First-principles data

At the hybrid DFT (HSE06) level, Co on the Rh site in rhombohedral yttrium rhodium aluminum germanide (YRhAl4Ge2) in R-3m (1 in every 4 substituted) shows a density of electronic states g(E) within roughly 0.4 eV on either side of the Fermi level of 0.215 states/eV per atom.
According to DFT (r2SCAN), the neutral Ir vacancy (site 2 of 3) in monoclinic Ir3Rh intermetallic in C2/m (32 atoms/cell) has a density of electronic states g(E) within roughly 0.4 eV on either side of the Fermi level of 1.015 states/eV per atom.
At the r2SCAN+rVV10 level, Sc on the Y site in trigonal Y3Rh2NiIn3 intermetallic in P31m (1 in every 9 substituted) shows a density of electronic states g(E) within roughly 0.4 eV on either side of the Fermi level of 0.608 states/eV per atom.
At the DFT (r2SCAN) level, Pt7Ni4 in P-1 shows a density of electronic states g(E) within roughly 0.4 eV on either side of the Fermi level of 0.944 states/eV per atom, a spin polarization near the Fermi level of -46.14 % and a maximum spin magnetic moment on a single atom of 1.049 μ_B.
At the DFT (PBEsol) level, the neutral Ge vacancy in tetragonal SrPd2GeP in I4mm (25 atoms/cell) shows a density of electronic states g(E) within roughly 0.4 eV on either side of the Fermi level of 0.438 states/eV per atom.
According to DFT (r2SCAN), Li on the Ga site in monoclinic yttrium gallium tin germanide (Y2GaSnGe) in P2_1/m (1 in every 6 substituted) has a density of electronic states g(E) within roughly 0.4 eV on either side of the Fermi level of 0.493 states/eV per atom.
At the DFT (PBEsol) level, tetragonal Sc4NiIn3 intermetallic in P4/mmm shows a density of electronic states g(E) within roughly 0.4 eV on either side of the Fermi level of 0.708 states/eV per atom, a spin polarization near the Fermi level of 8.51 % and a maximum spin magnetic moment on a single atom of 0.317 μ_B.
According to DFT (PBEsol), Pt on the Co site (site 5 of 8) in trigonal Co8NiAg intermetallic in P3m1 (with 4.17% platinum) has a density of electronic states g(E) within roughly 0.4 eV on either side of the Fermi level of 0.911 states/eV per atom, a spin polarization near the Fermi level of -56.19 %, a total spin magnetic moment of the cell of 39.67 μ_B and a maximum spin magnetic moment on a single atom of 1.742 μ_B.
At the SOGGA level, Mn on the Ru site (site 3 of 4) in triclinic barium ruthenium oxide (Ba2Ru7O18) in P-1 (1 in every 7 substituted) (remark: doubtful) shows a density of electronic states g(E) within roughly 0.4 eV on either side of the Fermi level of 0.693 states/eV per atom, a spin polarization near the Fermi level of -0.44 %, a total spin magnetic moment of the cell of 2.325 μ_B and a maximum spin magnetic moment on a single atom of 2.357 μ_B.
According to DFT (LDA), Cl substituting for Se (next to 1 Mo and 2 V) in MoVSe4 in Pmma (6.25% Cl) has a density of electronic states g(E) within roughly 0.4 eV on either side of the Fermi level of 0.540 states/eV per atom, a total spin magnetic moment of the cell of 0.000 μ_B and a maximum spin magnetic moment on a single atom of 0.000 μ_B.
According to hybrid DFT (HSE06), tetragonal Mg2Rh intermetallic in I4/mmm has a density of electronic states g(E) within roughly 0.4 eV on either side of the Fermi level of 0.249 states/eV per atom.
At the DFT (r2SCAN) level, Mg on the Ni site in β-NiAl (1 in every 16 substituted) shows a density of electronic states g(E) within roughly 0.4 eV on either side of the Fermi level of 0.401 states/eV per atom.
At the BLYP level, Li on the Zn site (next to 1 Pd and 2 Zn) in monoclinic Ba3Pd2Zn4 intermetallic in C2/m (1 in every 12 substituted) shows a density of electronic states g(E) within roughly 0.4 eV on either side of the Fermi level of 0.589 states/eV per atom.
According to hybrid DFT (HSE06), O substituting for N in MgTi4InN2 in P-6m2 (1 in 8) has a density of electronic states g(E) within roughly 0.4 eV on either side of the Fermi level of 0.400 states/eV per atom.
At the r2SCAN+D3(BJ)-ATM level, the neutral Pd vacancy in rhombohedral Sr2PtPd3 intermetallic in R-3m (24 atoms/cell) shows a density of electronic states g(E) within roughly 0.4 eV on either side of the Fermi level of 0.395 states/eV per atom.
At the DFT (LDA) level, a neutral Sr vacancy (16-fold site) in Sr5Al5Sn in P-6m2 (44-atom cell) shows a density of electronic states g(E) within roughly 0.4 eV on either side of the Fermi level of 0.504 states/eV per atom.
At the TASK level, the neutral Te vacancy in tetragonal chromium palladium telluride (CrPd5Te) in P4/mmm (28 atoms/cell) (remark: not the ground state) shows a density of electronic states g(E) within roughly 0.4 eV on either side of the Fermi level of 0.852 states/eV per atom, a spin polarization near the Fermi level of 49.84 %, a total spin magnetic moment of the cell of 15.45 μ_B and a maximum spin magnetic moment on a single atom of 3.874 μ_B.
According to DFT (PBEsol), Mo substituting for Ti in B2 TiRu in Pm-3m (1 in 16) has a density of electronic states g(E) within roughly 0.4 eV on either side of the Fermi level of 0.404 states/eV per atom.
At the LAK level, neutral P on the Ge site in tetragonal CaRh2GeP in I4mm (25 atoms/cell) shows a density of electronic states g(E) within roughly 0.4 eV on either side of the Fermi level of 0.484 states/eV per atom.
According to DFT (LDA), Hf on the Sc site in tetragonal scandium aluminum germanide (ScAlGe) in P4/nmm (1 in every 8 substituted) has a density of electronic states g(E) within roughly 0.4 eV on either side of the Fermi level of 0.477 states/eV per atom.
At the vdW-DF-C09 level, Au7Ag6 in R-3m shows a density of electronic states g(E) within roughly 0.4 eV on either side of the Fermi level of 0.266 states/eV per atom.
At the DFT (PBEsol) level, In on the Ni site in L12 Ni3Fe (with 8.33% indium) shows a density of electronic states g(E) within roughly 0.4 eV on either side of the Fermi level of 0.973 states/eV per atom, a spin polarization near the Fermi level of -61.83 %, a total spin magnetic moment of the cell of 17.93 μ_B and a maximum spin magnetic moment on a single atom of 2.853 μ_B.
At the DFT (PBEsol) level, the neutral B vacancy (next to 3 Fe and 6 Ni) in orthorhombic iron nickel boride (FeNiB) in Pmma (36 atoms/cell) shows a density of electronic states g(E) within roughly 0.4 eV on either side of the Fermi level of 0.866 states/eV per atom, a spin polarization near the Fermi level of -45.04 %, a total spin magnetic moment of the cell of 26.92 μ_B and a maximum spin magnetic moment on a single atom of 2.170 μ_B.
According to DFT (r2SCAN), ScNi2Ge3 in Fmmm has a density of electronic states g(E) within roughly 0.4 eV on either side of the Fermi level of 0.480 states/eV per atom.
According to hybrid DFT (HSE06), neutral Zr on the Ir site (14-fold site) in monoclinic ZrIr intermetallic in P2_1/m (32 atoms/cell) has a density of electronic states g(E) within roughly 0.4 eV on either side of the Fermi level of 0.450 states/eV per atom.
At the DFT (r2SCAN) level, a neutral N vacancy (site 2 of 4) in HfZr6N7 in C2/m (28-atom cell) shows a density of electronic states g(E) within roughly 0.4 eV on either side of the Fermi level of 0.324 states/eV per atom.
According to BEEF-vdW, LaCuAs in Cmcm has a density of electronic states g(E) within roughly 0.4 eV on either side of the Fermi level of 0.648 states/eV per atom.
At the DFT (PBEsol) level, Pt substituting for Al in A15 Nb3Al in Pm-3n (6.25% Pt) shows a density of electronic states g(E) within roughly 0.4 eV on either side of the Fermi level of 1.184 states/eV per atom.
At the MS1 level, a neutral C interstitial in Ca6NbO8 in I4/mmm (30-atom cell) shows a density of electronic states g(E) within roughly 0.4 eV on either side of the Fermi level of 0.002 states/eV per atom.
At the BEEF-vdW level, Fe on the Co site (next to 8 Co and 4 Nb) in tetragonal TaNbCo5Ni intermetallic in P4/mmm (1 in every 20 substituted) shows a density of electronic states g(E) within roughly 0.4 eV on either side of the Fermi level of 0.905 states/eV per atom, a spin polarization near the Fermi level of -33.05 %, a total spin magnetic moment of the cell of 10.25 μ_B and a maximum spin magnetic moment on a single atom of 1.818 μ_B.
According to vdW-DF2, hexagonal AuCu2Sn3 intermetallic in P6_3/mmc has a density of electronic states g(E) within roughly 0.4 eV on either side of the Fermi level of 0.317 states/eV per atom.
According to DFT (LDA), tetragonal Sc4CS3 in I4/mmm has a density of electronic states g(E) within roughly 0.4 eV on either side of the Fermi level of 0.317 states/eV per atom.